crystal	case	functional	remark	result
amorphous In-Ga oxide (In:Ga = 1:2)	Ga atom (with a share of the trapped electrons; neighbours O at 1.87, 1.97 and 2.11 Å; nearest metal In at 2.64 Å; 1.78 Å from the defect) at an O vacancy (charge 0; the missing O was bonded to 2 In and 1 Ga; nearest metals In at 1.6 Å, Ga at 1.8 Å, In at 2.7 Å, Ga at 3.0 Å and Ga at 3.3 Å)	HSE06 on r²SCAN geometries	such values missed their lab check; a learned potential made the glass	⁷¹Ga NMR quadrupolar coupling parameter C_Q -35.9 MHz; EFG tensor asymmetry 0.35
amorphous In-Ga-Zn oxide (In:Ga:Zn = 2:1:2)	Ga atom (bonded to 4 O; 3.42 Å from the defect) at an O vacancy (charge +2; the missing O was bonded to 2 In and 1 Zn; nearest metals In at 2.3 Å, Zn at 2.6 Å, Zn at 2.8 Å, In at 2.9 Å and Zn at 3.2 Å)	LAK on r²SCAN geometries	such values missed their lab check; a learned potential made the glass	⁷¹Ga NMR quadrupolar coupling parameter C_Q 18.5 MHz
a-InGaO (In:Ga = 3:1)	Ga atom (bonded to 4 O; 3.41 Å from the defect) at an O vacancy holding one H (charge +1; as H on metal; the missing O was bonded to 3 In and 1 Ga; nearest metals Ga at 1.8 Å, In at 2.2 Å, In at 2.3 Å, In at 2.8 Å and Ga at 3.4 Å)	r2SCAN	such values missed their lab check; a learned potential made the glass	⁷¹Ga NMR quadrupolar coupling parameter C_Q -12.4 MHz; EFG tensor asymmetry 0.65
amorphous InGaZnO_x (In/Ga/Zn molar ratio 1/2/1)	Ga atom (bonded to 4 O at 1.83 to 1.90 Å), defect-free, quenched sample 5	LAK on r²SCAN geometries	such values missed their lab check; a learned potential made the glass	⁷¹Ga NMR quadrupolar coupling parameter C_Q 12.5 MHz
melt-quenched amorphous InGaZnO4 (quench rate 270 K/ps)	Ga atom (bonded to 4 O; 3.16 Å from the defect) at interstitial H (charge +1; as a hydroxyl; nearest metals Ga at 2.4 Å, Zn at 2.5 Å, Ga at 3.2 Å, Ga at 3.3 Å and In at 3.4 Å)	HSE06 on r²SCAN geometries	such values missed their lab check; a learned potential made the glass; the sign means little, as η is near 1	⁷¹Ga NMR quadrupolar coupling parameter C_Q -10.1 MHz
amorphous In-Ga oxide (In:Ga = 1:5)	Ga atom (bonded to 4 O; 3.73 Å from the defect) at interstitial H (charge +1; as a hydroxyl; nearest metals Ga at 2.4 Å, Ga at 2.5 Å, Ga at 2.7 Å, Ga at 2.7 Å and In at 3.5 Å)	HSE06 on r²SCAN geometries	such values missed their lab check; a learned potential made the glass; includes a lasting rearrangement of the glass; the sign means little, as η is near 1	⁷¹Ga NMR quadrupolar coupling parameter C_Q -16.4 MHz
amorphous In-Ga oxide (In:Ga = 1:1)	Ga atom (bonded to 4 O at 1.84 to 1.92 Å), defect-free, quenched sample 6	r²SCAN with semicore states	such values missed their lab check; a learned potential made the glass	⁷¹Ga NMR quadrupolar coupling parameter C_Q -14.7 MHz
am-Ga2O3	Ga atom (bonded to 4 O; 3.45 Å from the defect) at an O vacancy holding two H (charge 0; as two H on metals; the missing O was bonded to 3 Ga; nearest metals Ga at 1.7 Å, Ga at 2.1 Å, Ga at 2.9 Å, Ga at 3.2 Å and Ga at 3.5 Å)	LAK on r²SCAN geometries	such values missed their lab check; a learned potential made the glass	⁷¹Ga NMR quadrupolar coupling parameter C_Q 20.4 MHz
amorphous In-Ga-Zn oxide (In:Ga:Zn = 2:3:1)	Ga atom (bonded to 4 O; 3.96 Å from the defect) at interstitial H (charge -1; as a hydroxyl; nearest metals Ga at 2.5 Å, In at 2.7 Å, In at 2.8 Å, In at 3.0 Å and Ga at 3.0 Å)	HSE06 on r²SCAN geometries	such values missed their lab check; a learned potential made the glass; it may ionize in a larger cell; metals trap two of the electrons, and in HSE06 such forms are almost never as stable as charge +1	⁷¹Ga NMR quadrupolar coupling parameter C_Q 18.2 MHz
a-GaZnO (Ga:Zn = 1:1)	Ga atom (bonded to 4 O; 3.37 Å from the defect) at interstitial H (charge +1; as a hydroxyl; nearest metals Ga at 2.3 Å, Ga at 2.3 Å, Zn at 2.4 Å, Ga at 2.7 Å and Zn at 3.0 Å)	LAK on r²SCAN geometries	such values missed their lab check; a learned potential made the glass; includes a lasting rearrangement of the glass	⁷¹Ga NMR quadrupolar coupling parameter C_Q 18.3 MHz
amorphous In-Ga-Zn oxide (In:Ga:Zn = 1:3:6)	Ga atom (bonded to 4 O; 2.46 Å from the defect) at interstitial H (charge +1; as a hydroxyl; nearest metals Zn at 2.3 Å, Ga at 2.5 Å, Ga at 2.6 Å, Zn at 2.7 Å and Ga at 3.1 Å)	r2SCAN	such values missed their lab check; a learned potential made the glass	⁷¹Ga NMR quadrupolar coupling parameter C_Q -26.9 MHz; EFG tensor asymmetry 0.81
a-GaZnO (Ga:Zn = 1:5)	Ga atom (bonded to 4 O; 3.72 Å from the defect) at an O vacancy holding one H (charge +1; as H on metal; the missing O was bonded to 4 Zn; nearest metals Zn at 1.6 Å, Zn at 2.0 Å, Zn at 2.1 Å, Zn at 2.9 Å and Zn at 3.5 Å)	HSE06 on r²SCAN geometries	such values missed their lab check; a learned potential made the glass	⁷¹Ga NMR quadrupolar coupling parameter C_Q 8.1 MHz
a-GaZnO (Ga:Zn = 2:1)	Ga atom (bonded to 4 O; 3.33 Å from the defect) at an O vacancy holding two H (charge +2; as one H on metal and a hydroxyl; the missing O was bonded to 2 Ga and 1 Zn; nearest metals Ga at 1.8 Å, Ga at 1.9 Å, Zn at 3.2 Å, Ga at 3.4 Å and Ga at 3.5 Å)	r2SCAN	such values missed their lab check; a learned potential made the glass; the sign means little, as η is near 1	⁷¹Ga NMR quadrupolar coupling parameter C_Q 11.9 MHz; EFG tensor asymmetry 0.96
a-GaZnO (Ga:Zn = 5:1)	Ga atom (bonded to 5 O at 1.92 to 2.04 Å), defect-free, quenched sample 4	r²SCAN with semicore states	such values missed their lab check; a learned potential made the glass	⁷¹Ga NMR quadrupolar coupling parameter C_Q 11.3 MHz
a-InGaO (In:Ga = 2:1)	Ga atom (bonded to 4 O at 1.77 to 1.89 Å), defect-free, quenched sample 4	LAK on r²SCAN geometries	such values missed their lab check; a learned potential made the glass	⁷¹Ga NMR quadrupolar coupling parameter C_Q 23.9 MHz
amorphous InGaZnO_x (In/Ga/Zn molar ratio 1/1/4)	Ga atom (neighbours O at 1.83, 1.84 and 1.86 Å; H at 1.65 Å; nearest metal Zn at 3.08 Å; 1.65 Å from the defect) at an O vacancy holding one H (charge +1; as H on metal; the missing O was bonded to 1 Ga and 2 Zn; nearest metals Ga at 1.8 Å, Zn at 2.1 Å, Zn at 2.8 Å, Zn at 3.2 Å and Zn at 3.3 Å)	r2SCAN	such values missed their lab check; a learned potential made the glass	⁷¹Ga NMR quadrupolar coupling parameter C_Q -5.4 MHz; EFG tensor asymmetry 0.30
amorphous Ga-Zn oxide (Ga:Zn = 1:2)	Ga atom (bonded to 4 O; 3.60 Å from the defect) (the higher in coupling of 2 such) at an O vacancy holding one H (charge +1; as H on metal; the missing O was bonded to 1 Ga and 3 Zn; nearest metals Ga at 1.8 Å, Zn at 2.3 Å, Zn at 2.4 Å, Zn at 2.5 Å and Zn at 3.6 Å)	LAK on r²SCAN geometries	such values missed their lab check; a learned potential made the glass	⁷¹Ga NMR quadrupolar coupling parameter C_Q 18.0 MHz
amorphous In-Ga-Zn oxide (In:Ga:Zn = 5:1:3)	Ga atom (bonded to 5 O; 3.63 Å from the defect) at interstitial H (charge +1; as a hydroxyl; nearest metals Zn at 2.3 Å, Zn at 2.4 Å, Zn at 2.6 Å, In at 2.8 Å and Zn at 3.0 Å)	r2SCAN	such values missed their lab check; a learned potential made the glass	⁷¹Ga NMR quadrupolar coupling parameter C_Q 12.4 MHz; EFG tensor asymmetry 0.51
amorphous InGaZnO_x (In/Ga/Zn molar ratio 3/2/1)	Ga atom (bonded to 4 O; 3.71 Å from the defect) at interstitial H (charge +1; as a hydroxyl; nearest metals Zn at 2.4 Å, In at 2.6 Å, Zn at 2.8 Å, Ga at 3.2 Å and Ga at 3.4 Å)	LAK on r²SCAN geometries	such values missed their lab check; a learned potential made the glass	⁷¹Ga NMR quadrupolar coupling parameter C_Q 23.3 MHz
amorphous InGaZnO_x (In/Ga/Zn molar ratio 1/4/1)	Ga atom (bonded to 4 O; 2.64 Å from the defect) at an O vacancy holding two H (charge 0; as two H on metals; the missing O was bonded to 1 In, 1 Ga and 1 Zn; nearest metals Ga at 1.7 Å, Zn at 2.1 Å, In at 2.3 Å, Ga at 3.3 Å and Ga at 3.7 Å)	r2SCAN	such values missed their lab check; a learned potential made the glass	⁷¹Ga NMR quadrupolar coupling parameter C_Q -13.5 MHz; EFG tensor asymmetry 0.66